{"formula": "Co1 Ir5 Mn1 V1", "sg": "P4/mmm, #123", "xc": "DFT (r2SCAN)", "magnetic moment [μB per atom]": 0.20}
{"formula": "C5 Hf2 Nb4 Ti1", "sg": "C2/m, #12", "xc": "DFT (r2SCAN)", "magnetic moment [μB per atom]": 0.00}
{"formula": "Bi1 O3 Y1", "sg": "P4/nmm, #129", "xc": "DFT (r2SCAN)", "magnetic moment [μB per atom]": 0.00}
{"formula": "In3 N9 Zr8", "sg": "R-3m, #166", "xc": "DFT (r2SCAN)", "magnetic moment [μB per atom]": 0.00}
{"formula": "Ca2MgPd2", "sg": "Immm", "xc": "DFT (r2SCAN)", "magnetic moment [μB per atom]": 0.00}
{"formula": "C4 Cr4 Pa1", "sg": "I4/m, #87", "xc": "DFT (r2SCAN)", "magnetic moment [μB per atom]": 0.00}
{"formula": "As4 Ba2 Cu3 Fe1", "sg": "P42/mcm, #132", "xc": "DFT (r2SCAN)", "magnetic moment [μB per atom]": 0.34}
{"formula": "B4 Si1 W4", "sg": "Immm, #71", "xc": "DFT (r2SCAN)", "magnetic moment [μB per atom]": 0.00}
{"formula": "IrVO4", "sg": "Cmcm", "xc": "hybrid DFT (HSE06)", "magnetic moment [μB per atom]": 0.00}
{"formula": "Hg1 Li1 P2 Sn2", "sg": "P-3m1, #164", "xc": "DFT (r2SCAN)", "magnetic moment [μB per atom]": 0.00}
{"formula": "Cd2Zn4(NH2)3F9", "sg": "Cmc21", "xc": "hybrid DFT (HSE06)", "magnetic moment [μB per atom]": 0.00}
{"formula": "Bi7 Cu7 K1 O8 Ru1 Se8", "sg": "Pm, #6", "xc": "DFT (r2SCAN)", "magnetic moment [μB per atom]": 0.00}
{"formula": "Al3 C3 Lu1", "sg": "R3m, #160", "xc": "DFT (r2SCAN)", "magnetic moment [μB per atom]": 0.00}
{"formula": "SrLaAgTe3", "sg": "Pnma", "xc": "DFT (r2SCAN)", "magnetic moment [μB per atom]": 0.00}
{"formula": "Er2AgO4", "sg": "Cmce", "xc": "DFT (r2SCAN)", "remark": "4f moments left out", "magnetic moment [μB per atom]": 0.00}
{"formula": "Mg8 O32 S7 U1", "sg": "Cmm2, #35", "xc": "r²SCAN0", "magnetic moment [μB per atom]": 0.00}
{"formula": "Al2 Co3 Ni1 Si4", "sg": "P3m1, #156", "xc": "DFT (r2SCAN)", "magnetic moment [μB per atom]": 0.00}
{"formula": "Ag1 O3 Te1", "sg": "P21/c, #14", "xc": "DFT (r2SCAN)", "magnetic moment [μB per atom]": 0.00}
{"formula": "Bi3 O6 Sr2", "sg": "Amm2, #38", "xc": "hybrid DFT (HSE06)", "magnetic moment [μB per atom]": 0.00}
{"formula": "Ba4 Ca4 F19 H5 Sr4", "sg": "P-42m, #111", "xc": "hybrid DFT (HSE06)", "magnetic moment [μB per atom]": 0.00}
{"formula": "Br6 Sn1 V2", "sg": "P2/m, #10", "xc": "r²SCAN+rVV10", "magnetic moment [μB per atom]": 0.00}
{"formula": "Be1 Co3 Ta2", "sg": "P63/mmc, #194", "xc": "DFT (r2SCAN)", "magnetic moment [μB per atom]": 0.00}
{"formula": "Ag2 Hg2 Sn1 Zr15", "sg": "P42/m, #84", "xc": "r²SCAN+rVV10", "magnetic moment [μB per atom]": 0.00}
{"formula": "Ag1 Cu1 O4 V1", "sg": "Pnma, #62", "xc": "DFT (r2SCAN)", "magnetic moment [μB per atom]": 0.00}
{"formula": "Al3 Au2 Co1 Re1", "sg": "Cmcm, #63", "xc": "DFT (r2SCAN)", "magnetic moment [μB per atom]": 0.00}
{"formula": "Li4BaZn", "sg": "Cmmm", "xc": "DFT (r2SCAN)", "remark": "the magnetic order is undecided", "magnetic moment [μB per atom]": 0.06}
{"formula": "Cs1 Hf2 In1 O12 Rb3 Sb1 Zr1", "sg": "P1, #1", "xc": "DFT (r2SCAN)", "magnetic moment [μB per atom]": 0.00}
{"formula": "Si9 Sn1", "sg": "Cc, #9", "xc": "DFT (r2SCAN)", "magnetic moment [μB per atom]": 0.00}
{"formula": "bilayer Ruddlesden–Popper Sr3Ir2O7", "sg": "C2/c, #15", "xc": "DFT (r2SCAN)", "magnetic moment [μB per atom]": 0.00}
{"formula": "Ba5 Ga2 O5 Pt2", "sg": "P4/mmm, #123", "xc": "DFT (r2SCAN)", "magnetic moment [μB per atom]": 0.00}
{"formula": "Li2 Na2 O6 Te1 Zn1", "sg": "Fddd, #70", "xc": "hybrid DFT (HSE06)", "magnetic moment [μB per atom]": 0.00}
{"formula": "Al4 As9 Ga2 In3", "sg": "Imm2, #44", "xc": "DFT (r2SCAN)", "magnetic moment [μB per atom]": 0.00}